According to harmonic transition-state theory on r2SCAN+rVV10//rev-vdW-DF2, the CH4* → CH3* + H* elementary reaction on Si-terminated Mo3Si ((110) facet) with a CH3 precoverage of 7.4 per nm² (supercell area of 1.35 nm²) (remark: the same calculation in rev-vdW-DF2 missed its lab check on clean surfaces' barriers; the layer has a lower arrangement that the search missed; the barrier may be too high, as the path starts above the reactants' lowest state; the layer rearranges into a higher form than its reference, and a lower one may exist) has a log10 of the forward rate constant in s⁻¹ at 200 °C of -2.3, a log10 of the forward rate constant in s⁻¹ at 300 °C of -0.3, a log10 of the forward rate constant in s⁻¹ at 400 °C of 1.2 and a log10(s_r) at 300 °C, with s_r the reactive sticking coefficient without blocking by the layer of -11.8.

At the harmonic transition-state theory on r2SCAN+rVV10//rev-vdW-DF2 level, HCHO* → HCO* + H* on Rh(100) (remark: the same calculation in rev-vdW-DF2 missed its lab check on barriers) shows a log10 of the forward rate constant in s⁻¹ at 200 °C of 12.9, a log10 of the forward rate constant in s⁻¹ at 300 °C of 12.9, a log10 of the forward rate constant in s⁻¹ at 400 °C of 13.0, a log10 of the reverse rate coefficient in s⁻¹ per surface site at 300 °C, for unit coverages of the reacting species of 6.3 and a log10 of the fraction of gas-phase collisions with the surface that lead to reaction at 300 °C of 0.0.

At the harmonic transition-state theory on r2SCAN+rVV10//rev-vdW-DF2 level, the surface step SiI2OCH(CH3)2* → CH3CH(CH3)O* + SiI2* on silicon/titanium-terminated C54-TiSi2(131), cell axes a < b < c (remark: the same calculation in rev-vdW-DF2 missed its lab check on barriers; further bonds break past the saddle) shows a log10 of the forward rate constant in s⁻¹ at 200 °C of 6.5, a log10 of the forward rate constant in s⁻¹ at 300 °C of 7.6, a log10 of the forward rate constant in s⁻¹ at 400 °C of 8.4 and a log10 of the reverse rate coefficient in s⁻¹ per surface site at 300 °C, for unit coverages of the reacting species of 6.0.

At the harmonic transition-state theory on rev-vdW-DF2 level, the reaction Mo(CO)6* → Mo(CO)5* + CO* on Si-terminated tetragonal MoSi2(112) precovered with 6.1 Cl per nm² (1.65 nm² cell) (remark: this method missed its lab check on clean surfaces' barriers; the surface itself rearranges; the search may have missed a lower arrangement of the layer; may include a further rebuilding of the surface; may be too fast, as any rise to the separated fragments isn't counted) shows a log10 of the forward rate constant in s⁻¹ at 200 °C of -3.2, a log10 of the forward rate constant in s⁻¹ at 300 °C of -0.3, a log10 of the forward rate constant in s⁻¹ at 400 °C of 1.8 and a log10(s_r) at 300 °C, with s_r the reactive sticking coefficient without blocking by the layer of -13.0.

According to harmonic transition-state theory on r2SCAN+rVV10//rev-vdW-DF2, the reaction Al(MeCp)Cl* → Al(MeCp)* + Cl* on Al-terminated D023-ZrAl3(110) (remark: the same calculation in rev-vdW-DF2 missed its lab check on barriers) has a log10 of the forward rate constant in s⁻¹ at 200 °C of 11.3, a log10 of the forward rate constant in s⁻¹ at 300 °C of 11.6, a log10 of the forward rate constant in s⁻¹ at 400 °C of 11.8 and a log10 of the reverse rate coefficient in s⁻¹ per surface site at 300 °C, for unit coverages of the reacting species of 10.6.

According to harmonic transition-state theory on RPBE//rev-vdW-DF2, the reaction (EtCp)* → cyclo[C(CHCH3)CHCHCHCH]* + H* on Co/Si-terminated CoSi2(110) has a log10 of the forward rate constant in s⁻¹ at 200 °C of 6.2, a log10 of the forward rate constant in s⁻¹ at 300 °C of 7.0, a log10 of the forward rate constant in s⁻¹ at 400 °C of 7.6 and a log10 of the reverse rate coefficient in s⁻¹ per surface site at 300 °C, for unit coverages of the reacting species of 9.8.

According to harmonic transition-state theory on rev-vdW-DF2, the surface dissociation step C2H6(ad) → 2 CH3(ad) on platinum(111) (remark: this method missed its lab check on barriers) has a log10 of the forward rate constant in s⁻¹ at 200 °C of -11.5, a log10 of the forward rate constant in s⁻¹ at 300 °C of -7.5, a log10 of the forward rate constant in s⁻¹ at 400 °C of -4.7, a log10 of the reverse rate coefficient in s⁻¹ per surface site at 300 °C, for unit coverages of the reacting species of -8.3 and a log10 of the fraction of gas-phase collisions with the surface that lead to reaction at 300 °C of -19.2.

At the harmonic transition-state theory on rev-vdW-DF2 level, the reaction RuCp2* → Ru(Cp)* + (Cp)* on Ru(0001) precovered with 10.1 O per nm² (supercell area of 1.59 nm²) (remark: this method missed its lab check on clean surfaces' barriers; DFT didn't follow the whole path; may be too fast, as any rise to the separated fragments isn't counted) shows a log10 of the forward rate constant in s⁻¹ at 200 °C of -9.9, a log10 of the forward rate constant in s⁻¹ at 300 °C of -5.8 and a log10 of the forward rate constant in s⁻¹ at 400 °C of -2.9.

According to harmonic transition-state theory on optB88-vdW//rev-vdW-DF2, *CHOH → *COH + *H on Ni2Al3(10-11) (Al-terminated) (remark: the same calculation in rev-vdW-DF2 missed its lab check on barriers) has a log10 of the forward rate constant in s⁻¹ at 200 °C of -1.3, a log10 of the forward rate constant in s⁻¹ at 300 °C of 1.3, a log10 of the forward rate constant in s⁻¹ at 400 °C of 3.2 and a log10 of the reverse rate coefficient in s⁻¹ per surface site at 300 °C, for unit coverages of the reacting species of -0.4.

According to harmonic transition-state theory on optB88-vdW//rev-vdW-DF2, the reaction Al(N(CH3)2)3I* → Al(N(CH3)2)3* + I* on Al/Cu-terminated θ-CuAl2(101) (remark: the same calculation in rev-vdW-DF2 missed its lab check on barriers) has a log10 of the forward rate constant in s⁻¹ at 200 °C of 7.3, a log10 of the forward rate constant in s⁻¹ at 300 °C of 8.4, a log10 of the forward rate constant in s⁻¹ at 400 °C of 9.1 and a log10 of the reverse rate coefficient in s⁻¹ per surface site at 300 °C, for unit coverages of the reacting species of 3.2.

At the harmonic transition-state theory on rev-vdW-DF2 level, Al(N(CH3)2)2(EtCp)* → Al(N(CH3)2)2* + EtCp* on the Al-terminated (100) surface of NiAl (remark: this method missed its lab check on barriers; an adsorbate's ring lies on the surface, and has nearly left its metal; the barrier may be far too high, as the path may not begin at the reactant's lowest pose; an earlier saddle may be higher; no saddle was found on the path) shows a log10 of the forward rate constant in s⁻¹ at 200 °C of 10.5, a log10 of the forward rate constant in s⁻¹ at 300 °C of 11.6 and a log10 of the forward rate constant in s⁻¹ at 400 °C of 12.4.

At the harmonic transition-state theory on rev-vdW-DF2 level, the reaction Ir(MeCp)(cod)* → Ir(cyclo[C(CH2)CHCHCHCH])(cod)* + H* on Ir(211) precovered with 5.5 H per nm² (1.82 nm² cell, cod: 1,5-cyclooctadiene) (remark: this method missed its lab check on clean surfaces' barriers; an adsorbate's ring lies on the surface, and has nearly left its metal; the barrier may be far too high, as the path may not begin at the reactant's lowest pose; may be too fast, as any rise to the separated fragments isn't counted) shows a log10 of the forward rate constant in s⁻¹ at 200 °C of 5.6, a log10 of the forward rate constant in s⁻¹ at 300 °C of 6.8 and a log10 of the forward rate constant in s⁻¹ at 400 °C of 7.6.